Computed values

Within rev-vdW-DF2, Mg_Mo in MoSi₂(112) (tetragonal, Si-terminated, site depth 3.1 Å) (remark: a host atom moved far off its site) is found to have a h_Mg above the clean-surface top atomic plane of -2.76 angstrom, an off-centre displacement of the magnesium atom of 0.32 angstrom, a r(Mg–nearest Si) of 2.69 angstrom, a r(Mg–nearest Mo) of 3.01 angstrom, a Bader effective charge of Mg of 1.54 e and a maximum displacement of the host atoms of 1.46 angstrom.